First-principles data

When the reaction N-H* + HfCl4 → N-HfCl3* + HCl at a full inhibitor layer of phenol (bound by phenol → C6H5O* + H*; 1.7 per nm²) on amorphous Si3N4 with 4.3 NH2 and 4.3 NH per nm² (1.16 nm² cell) is calculated with ωB97M-V//r2SCAN+rVV10 (remark: not checked against measurements; its edge-sharing tetrahedra may be unusually reactive; one patch of a glass that a learned potential made; the slab has a lower form), the transition-state energy referenced to the reactants at infinite separation is -1.54 eV, the activation energy from the adsorbed state is 0.56 eV, the ΔE‡ shift of the TS level by the inhibitor (inhibited − uninhibited, best site on each) is -0.21 eV, the energy change of reaction from isolated reactants to adsorbed products is -2.16 eV and the net reaction energy with reactants and products at infinite separation is -1.17 eV.